| Crystal | Symmetry | Case | Method | Remark | Quadrupole coupling eQVzz/h of ¹⁷O [MHz] | Field-gradient asymmetry η |
|---|---|---|---|---|---|---|
| monoclinic HfO2 | P21/c | Mg on Hf's site next to Ti on Hf's site, charge -1, spin 1/2, about C1 symmetry, nucleus: O with 3 Hf at 2.05 to 2.19 Å, 2.61 Å from the atom with the most spin | DFT-HSE06 | this charge is never the stable one; the sign means little, as η is near 1 | 1.55 | 0.95 |